formula, case, theory, remark, "bulk-to-segregation-site energy difference for the solute, substitutional in bulk IrAl as reference (negative = exothermic segregation) [eV]"
Ta substituting for Al at the Σ5 (310)[001] symmetric tilt grain boundary in IrAl with the CsCl structure, "solute on the Al site 2.0 Å away from the interface plane, boundary area of 0.85 nm² per solute atom", r²SCAN, not checked against measurements, -1.44